Computed values

- one Ru atom on free-standing pristine monolayer 1H-WSe2, at 6% biaxial tension: HSE06+rVV10 on r2SCAN+rVV10 geometries (remark: not checked against measurements) barrier to pass through the sheet from its deepest site 1.16 eV
- Ca adatom on free-standing 1L 1H-WSe2 with one V_W point defect: HSE06+rVV10 on r2SCAN+rVV10 geometries (remark: not checked against measurements; assumes that the spin changes freely; leaving the opening costs more) barrier to pass through the sheet from its deepest site 2.48 eV
- Cr adatom on free-standing 1L 1H-MoTe2 with one V_Mo point defect: r2SCAN+rVV10 (remark: not checked against measurements; leaving the opening costs more) barrier to pass through the sheet from its deepest site 4.47 eV
- one Pt atom on free-standing monolayer 1T-SnS2 with one S vacancy in the upper face: RPBE on r2SCAN+rVV10 geometries (remark: not checked against measurements) barrier to pass through the sheet from its deepest site 2.23 eV
- isolated Y atom on unsupported graphene with a tetravacancy centred on one C site, its three neighbours also missing: HSE06+rVV10 on r2SCAN+rVV10 geometries (remark: not checked against measurements; leaving the opening costs more) barrier to pass through the sheet from its deepest site 1.05 eV
- one Ti atom on free-standing pristine monolayer 1T-PtSe2: rev-vdW-DF2 on r2SCAN+rVV10 geometries (remark: not checked against measurements; may not be converged) barrier to pass through the sheet from its deepest site 1.61 eV
- one Mo atom on a free-standing pristine SnS2 monolayer with the octahedral 1T structure: HSE06+rVV10 on r2SCAN+rVV10 geometries (remark: not checked against measurements; assumes that the spin changes freely) barrier to pass through the sheet from its deepest site 3.62 eV
- one Mo atom on free-standing monolayer 1H-TaS2 with O in place of one S of the upper face: r2SCAN+rVV10 on rev-vdW-DF2 geometries (remark: not checked against measurements; noisy, as this method makes the sheet falsely magnetic) barrier to pass through the sheet from its deepest site 3.05 eV
- one Sc atom on free-standing pristine monolayer 1T-PtSe2: rev-vdW-DF2 on r2SCAN+rVV10 geometries (remark: not checked against measurements; may not be converged) barrier to pass through the sheet from its deepest site 1.56 eV
- single Pd atom on S-deficient freestanding monolayer 1T-SnS2, one S atom removed from the top surface: HSE06+rVV10 on r2SCAN+rVV10 geometries (remark: not checked against measurements) barrier to pass through the sheet from its deepest site 1.44 eV
- single Ru atom on Se-deficient freestanding monolayer InSe, one Se atom removed from the top surface: HSE06+rVV10 on r2SCAN+rVV10 geometries (remark: not checked against measurements; assumes that the spin changes freely; leaving the opening costs more) barrier to pass through the sheet from its deepest site 4.04 eV
- Bi adatom on free-standing 1L 1H-MoSe2 with one V_Mo point defect: rev-vdW-DF2 on r2SCAN+rVV10 geometries (remark: not checked against measurements; assumes that the spin changes freely; leaving the opening costs more) barrier to pass through the sheet from its deepest site 2.26 eV